compound, space group, functional, volume [Å³ per atom]
intermetallic Zr₄Cu₂In₅, C2/m, r2SCAN, 20.7